First-principles data

crystal & space group & system & functional & remark & surface energy γ [J/m²] \\
\hline
(11-20) RbAmO2F2 surface & R-3m & t_film = 8.5 Å & HSE06 & doubtful: it includes the strain energy of another functional's geometry & 0.30 \\
(001) IrAsTe surface & P2_13 & t_film = 15.4 Å & HISS & doubtful: it includes the strain energy of another functional's geometry & 1.31 \\
(100) SrPd2GaSn surface & P4/nmm & t_film = 6.9 Å & r2SCAN & - & 0.91 \\
(010) Rb2LiVS4 surface & Fddd & t_film = 6.5 Å & LDA & doubtful: it includes the strain energy of another functional's geometry & 0.24 \\
(100) CaAlSi surface & I4_1md & t_film = 6.3 Å & SevenNet-0 (machine-learned potential) & - & 0.81 \\
MgCuP & P63mc & (10-10) surface, 6.8 Å film & LDA & doubtful: it includes the strain energy of another functional's geometry & 1.38 \\
(100) Co2NiAgAl4 surface & Cmmm & t_film = 12.1 Å & HSE06 & doubtful: it includes the strain energy of another functional's geometry & 1.79 \\
ScHf4N4 & I4/m & (001) surface, 4.5 Å film & PBEsol & - & 1.74 \\